Simulation summary

Formula & Case & Method & Remark & Shortest Hf–O bond [Å] & Longest Hf–O bond [Å] & Hf–Cl bond length to the adsorbate [Å] \\
\hline
pristine (1̄11) facet of m-HfO₂ & surface Hf atom (bonded to 6 O, and to Cl of the adsorbate; 1.2 Å below the adsorbate-free surface's top heavy atom; one of 5 alike) beside reacted Si2Cl6 (split into Cl4Si2 (on Hf and O) and 2 × Cl (on Hf)), surface coverage 0.76 nm⁻² & r2SCAN+rVV10 & other products may be lower & 1.99 & 2.42 & 3.11 \\